Calculated properties

According to PBEsol+D3(BJ), As2STe2 in R3m (on the lattice of Sb2STe2) has a m_h* (harmonic average over directions) of 0.375 m0.
According to r2SCAN+D4, ordered AlSe0.5S0.5 in P-6m2 (+4.5% (0001) biaxial strain, out-of-plane dimension fixed) has a m_h* (harmonic average over directions) of 0.602 m0.
According to GGA-PBE, Pb5S2Se3 in R-3m (+1.5% uniaxial strain along [11-20], other dimensions held) (remark: doubtful) has a m_h* (harmonic average over directions) of 0.147 m0.
According to DFT-LDA, ordered Sc0.75Ga0.25N in R-3m has a m_h* (harmonic average over directions) of 0.629 m0.
According to GGA-PBE, GeSi5N8 in Pm (-1.5% biaxial strain in the (001) plane) has a m_h* (harmonic average over directions) of 1.191 m0 and an average in-plane stress (tensile positive) of -6.738 GPa.
At the LDA (VWN) level, a sheet of MoWS2Se2 (isotropic in-plane strain of +2.25%) shows a m_h* (harmonic average over directions) of 3.156 m0.
According to rev-vdW-DF2, CdSn3O4 in P4mm has a m_h* (harmonic average over directions) of 0.908 m0.
According to r2SCAN meta-GGA, Ge2Bi2SeTe4 in Cm has a m_h* (harmonic average over directions) of 0.102 m0.